DFT results

* OH-terminated bixbyite In₂O₃(111) with a bridging OH density of 3.4 nm⁻², C atom (in C2H6InO3; bonded to 2 H, O and In) of the adsorbed product of the step O-InMe2* + O3 → O-InMe(CH2-OOOH)* (earlier: InMe3 binds at O-H and loses Me as CH4), surface coverage 0.56 nm⁻²: HSE06 ΔSCF on r2SCAN+rVV10 geometries (remark: not checked against measurements; the product may have lower forms) chemical shift ΔEb of the C 1s core level relative to C with 3 H and one In as bonded neighbours in an isolated In(CH3)3 molecule 0.53 eV